intermetallic Hf2NbCu (P4/mmm)
functional: r2SCAN meta-GGA
DOS at the Fermi level: 1.05 per eV per atom

Sr2CrO4 (strontium chromium oxide) (Pnma)
functional: r2SCAN+U
NN Cr–O separation: 1.74 angstrom
NN Sr–O separation: 2.37 angstrom

La6N3SeS2 (C2/m)
functional: r2SCAN meta-GGA
plasma energy ħω_p: 3.39 eV
square root of the mean-square Fermi velocity: 4.86 ×10⁵ m/s
electrical resistivity times electron MFP: 21.9 ×10⁻¹⁶ Ω m²
minimum plasma frequency: 3.05 eV
maximum plasma frequency: 3.59 eV
product of resistivity and electron mean free path along the most favourable axis: 20.3 ×10⁻¹⁶ Ω m²

MnPt9Al2 (P4/mmm)
functional: r2SCAN meta-GGA
product of resistivity and electron mean free path along the least favourable axis: 13.4 ×10⁻¹⁶ Ω m²
spin polarization P of the electric current: 11 %